First-principles data

We ran DSH on MgCd3S2Se2 (No. 160) (+2% (0001) biaxial strain) and found that its calculated band gap is 1.35 eV.
We ran HSE06+D3 on GaBNAs (No. 187) (-3% (0001) biaxial strain) and found that its lattice constant a is 3.169 Å, its lattice constant c is 7.213 Å, its density is 4.485 g/cm³, its mean distance to the nearest neighbour is 1.830 Å, its shortest distance from B to its first shell of neighbours is 1.830 Å and its longest distance from B to its first shell of neighbours is 1.830 Å.
When intermetallic RhZn2Al6 (No. 189) is calculated with r²SCAN+rVV10, the volume is 15.1 Å³/atom.
We ran r²SCAN+SOC on the scandium silver copper boride Sc2Ag4Cu2B (No. 139) and found that its density of states within about 0.2 eV of the Fermi level is 0.701 states/eV per atom.
When intermetallic Nb5Cu (No. 65) is calculated with DFT (LDA), the calculated band gap is 0.00 eV.
When Sr3Se2Te (No. 164) is calculated with DFT-r2SCAN, the hole mass (harmonic mean over directions) is 0.499 m_e.
We ran PET-OMAD-S (machine-learned potential) on the indium phosphide In3P2 (No. 166) (remark: without LO-TO splitting) and found that its top optical phonon is 226 cm-1.
When intermetallic TiMoNiAu (No. 99) is calculated with DFT-PBEsol, the resistivity times mean free path, ρλ (in the basal plane) is 7.189 10⁻¹⁶ Ω m² and the resistivity times mean free path, ρλ (along c) is 13.08 10⁻¹⁶ Ω m².
When CsTlSiCl5Br (Imm2) is calculated with r²SCAN+SOC (remark: doubtful), the hole mass (harmonic mean over directions) is 1.539 m_e.
When SnHf2SiO8 (No. 65) is calculated with DFT-r2SCAN, the hole mass (harmonic mean over directions) is 1.908 m_e.
When the zirconium niobium boride ZrNbB4 (No. 51) (2:2 superlattice) is calculated with DFT-PBEsol, the volume is 9.6 Å³/atom.
We ran DFT-PBEsol on the zirconium silver oxide ZrAg5O3 (No. 157) and found that its volume is 14.8 Å³/atom.
When intermetallic Zr2Ta2Rh (No. 139) is calculated with r²SCAN+D3(BJ)-ATM, the density of states within about 0.2 eV of the Fermi level is 0.944 states/eV per atom, the Drude plasma energy (mean over directions) is 4.575 eV, the Drude plasma energy (in the basal plane) is 5.187 eV, the Drude plasma energy (along c) is 2.996 eV, the resistivity times mean free path, ρλ (mean over directions) is 9.768 10⁻¹⁶ Ω m² and the resistivity times mean free path, ρλ (in the basal plane) is 7.886 10⁻¹⁶ Ω m².
When Ta2TiSi3C6 (No. 156) is calculated with HSE12s, the calculated band gap is 0.00 eV.
We ran WC on CaGeTeSe (P2/m) and found that its energy of formation is -0.91 eV/atom.
We ran PET-OMat-S (machine-learned potential) on intermetallic MnAu5 (No. 65) and found that its volume is 17.5 Å³/atom.